DFT results

Compound; Space group; Functional; Enthalpy of formation [eV per atom]
SnMgS2; Pmmm; GGA-PBEsol; -0.90